Formula  Space group  Case  Method  ⁶⁹Ga quadrupole coupling constant [MHz]  Spin-up minus spin-down electron count in the atom's Voronoi cell [electrons]
wurtzite GaN  P63mc  Ga on N's site, charge -1, spin 1/2, about Cs symmetry, nucleus: Ga with 3 N at 1.94 to 1.99 Å and 1 Ga at 2.22 Å, 2.22 Å from the atom with the most spin, mean of 2 alike  PBEsol on HSE06 geometries  -16.3  0.062